Computed values

According to HSE06 on r2SCAN geometries, a Ga atom (bonded to 4 O; to 5 O without the defect; 3.57 Å from the defect) at an O vacancy (charge +2; the missing O was bonded to 1 In and 2 Ga; nearest metals Ga at 1.7 Å, Ga at 2.1 Å, In at 2.8 Å, Zn at 3.0 Å and Ga at 3.4 Å) in amorphous mixed oxide of indium, gallium and zinc in the atomic proportions 1:4:1 (remark: such values missed their lab check; a learned potential made the glass) has a quadrupole coupling C_Q of ⁷¹Ga of 22.1 MHz.